formula  space group  functional  remark  result
Ba2Ta2O7  Cmcm  an optimally tuned hybrid (PBE-based, with a spin-orbit correction)  -  theoretical Eg,dir − Eg,fund (OT hybrid functional) 0.00 eV
normal spinel MgAl₂O₄  -  an optimally tuned hybrid (PBE-based)  -  theoretical Eg,dir − Eg,fund (OT hybrid functional) 0.01 eV; tuned amount of Fock exchange in the short range 36.0 %; spatial spread of the Wannier orbital on which the hybrid functional is tuned 0.86 Å²
monoclinic Ca₂Si₅N₈  Cc, no. 9  an optimally tuned hybrid (PBE-based)  -  theoretical Eg,dir − Eg,fund (OT hybrid functional) 0.22 eV; tuned amount of Fock exchange in the short range 28.2 %; spatial spread of the Wannier orbital on which the hybrid functional is tuned 1.48 Å²
orthorhombic SiTe  Cmc2₁, no. 36  an optimally tuned hybrid (PBE-based, with a spin-orbit correction)  -  theoretical Eg,dir − Eg,fund (OT hybrid functional) 0.14 eV
BaNdAlO4  I4mm  an optimally tuned hybrid (PBE-based)  4f levels left out  theoretical Eg,dir − Eg,fund (OT hybrid functional) 0.15 eV; tuned amount of Fock exchange in the short range 24.6 %; spatial spread of the Wannier orbital on which the hybrid functional is tuned 1.75 Å²
monoclinic Cu₂MgSiTeSe₃  Cm, no. 8  an optimally tuned hybrid (PBE-based, with a spin-orbit correction)  -  theoretical Eg,dir − Eg,fund (OT hybrid functional) 0.00 eV
orthorhombic SrZnSnSe₄  Ama2, no. 40  an optimally tuned hybrid (PBE-based, with a spin-orbit correction)  -  theoretical Eg,dir − Eg,fund (OT hybrid functional) 0.00 eV
tetragonal ZnBeTe₂  I4̄2d, no. 122  an optimally tuned hybrid (PBE-based, with a spin-orbit correction)  -  theoretical Eg,dir − Eg,fund (OT hybrid functional) 0.02 eV
rhombohedral NaIn(CO₃)₂  R3̄, no. 148  an optimally tuned hybrid (PBE-based, with a spin-orbit correction)  -  theoretical Eg,dir − Eg,fund (OT hybrid functional) 0.88 eV
GaSi2P  R3m  an optimally tuned hybrid (PBE-based, with a spin-orbit correction)  -  theoretical Eg,dir − Eg,fund (OT hybrid functional) 0.48 eV
Ca3Sc4O9  R32  an optimally tuned hybrid (PBE-based)  -  theoretical Eg,dir − Eg,fund (OT hybrid functional) 0.00 eV; tuned amount of Fock exchange in the short range 26.4 %; spatial spread of the Wannier orbital on which the hybrid functional is tuned 1.13 Å²
huntite CaMg₃(CO₃)₄  -  an optimally tuned hybrid (PBE-based)  -  theoretical Eg,dir − Eg,fund (OT hybrid functional) 0.01 eV; tuned amount of Fock exchange in the short range 37.5 %; spatial spread of the Wannier orbital on which the hybrid functional is tuned 1.45 Å²
rhombohedral Cd₂GeI₆  R3̄m, no. 166  an optimally tuned hybrid (PBE-based, with a spin-orbit correction)  -  theoretical Eg,dir − Eg,fund (OT hybrid functional) 0.21 eV
otavite (CdCO₃)  R3̄c, no. 167  an optimally tuned hybrid (PBE-based, with a spin-orbit correction)  -  theoretical Eg,dir − Eg,fund (OT hybrid functional) 0.85 eV
cubic AgIn₅S₈  F4̄3m, no. 216  an optimally tuned hybrid (PBE-based, with a spin-orbit correction)  -  theoretical Eg,dir − Eg,fund (OT hybrid functional) 0.06 eV
calcite-type MgCO₃  -  an optimally tuned hybrid (PBE-based)  -  theoretical Eg,dir − Eg,fund (OT hybrid functional) 0.47 eV; tuned amount of Fock exchange in the short range 36.6 %; spatial spread of the Wannier orbital on which the hybrid functional is tuned 1.64 Å²
rhombohedral ZnHfO₃  R3̄c, no. 167  an optimally tuned hybrid (PBE-based, with a spin-orbit correction)  -  theoretical Eg,dir − Eg,fund (OT hybrid functional) 0.00 eV
hexagonal Sr(SH)Br  P6₃mc, no. 186  an optimally tuned hybrid (PBE-based, with a spin-orbit correction)  -  theoretical Eg,dir − Eg,fund (OT hybrid functional) 0.11 eV
monoclinic AsS₂  P2₁, no. 4  an optimally tuned hybrid (PBE-based, with a spin-orbit correction)  -  theoretical Eg,dir − Eg,fund (OT hybrid functional) 0.00 eV
monoclinic Ag₂InGaTe₂Se₂  C2, no. 5  an optimally tuned hybrid (PBE-based, with a spin-orbit correction)  -  theoretical Eg,dir − Eg,fund (OT hybrid functional) 0.00 eV
chalcopyrite CdGeP₂  I4̄2d, no. 122  an optimally tuned hybrid (PBE-based, with a spin-orbit correction)  -  theoretical Eg,dir − Eg,fund (OT hybrid functional) 0.00 eV
hexagonal LuZn₃N₃  P6₃/mmc, no. 194  an optimally tuned hybrid (PBE-based, with a spin-orbit correction)  -  theoretical Eg,dir − Eg,fund (OT hybrid functional) 0.00 eV
zinc-blende BeS  F-43m  an optimally tuned hybrid (PBE-based)  -  theoretical Eg,dir − Eg,fund (OT hybrid functional) 2.78 eV; tuned amount of Fock exchange in the short range 36.2 %; spatial spread of the Wannier orbital on which the hybrid functional is tuned 1.84 Å²
chalcopyrite BeGeP₂  -  an optimally tuned hybrid (PBE-based, with a spin-orbit correction)  -  theoretical Eg,dir − Eg,fund (OT hybrid functional) 0.33 eV
hexagonal Ca₂Mg₂CuAs₃  P6₃/mmc, no. 194  an optimally tuned hybrid (PBE-based, with a spin-orbit correction)  -  theoretical Eg,dir − Eg,fund (OT hybrid functional) 0.60 eV
monoclinic SrYScTe₄  P2/m, no. 10  an optimally tuned hybrid (PBE-based, with a spin-orbit correction)  -  theoretical Eg,dir − Eg,fund (OT hybrid functional) 0.00 eV
smithsonite (ZnCO3)  R-3c  an optimally tuned hybrid (PBE-based, with a spin-orbit correction)  -  theoretical Eg,dir − Eg,fund (OT hybrid functional) 0.97 eV
kyawthuite (BiSbO₄)  C2/c, no. 15  an optimally tuned hybrid (PBE-based, with a spin-orbit correction)  -  theoretical Eg,dir − Eg,fund (OT hybrid functional) 0.21 eV
orthorhombic Rb₅ErO₄  Pmmn, no. 59  an optimally tuned hybrid (PBE-based)  4f levels left out  theoretical Eg,dir − Eg,fund (OT hybrid functional) 0.01 eV; tuned amount of Fock exchange in the short range 25.1 %; spatial spread of the Wannier orbital on which the hybrid functional is tuned 1.48 Å²
Tb2O2Se  P-3m1  an optimally tuned hybrid (PBE-based)  4f levels left out  theoretical Eg,dir − Eg,fund (OT hybrid functional) 0.23 eV; tuned amount of Fock exchange in the short range 36.2 %; spatial spread of the Wannier orbital on which the hybrid functional is tuned 2.47 Å²
orthorhombic ordered Sc₀.₅Al₀.₅N  Pna2₁, no. 33  an optimally tuned hybrid (PBE-based)  -  theoretical Eg,dir − Eg,fund (OT hybrid functional) 0.02 eV; tuned amount of Fock exchange in the short range 22.0 %; spatial spread of the Wannier orbital on which the hybrid functional is tuned 1.63 Å²
tetragonal ordered Mg₀.₂₅Zn₀.₇₅Se  I4̄2m, no. 121  an optimally tuned hybrid (PBE-based, with a spin-orbit correction)  -  theoretical Eg,dir − Eg,fund (OT hybrid functional) 0.00 eV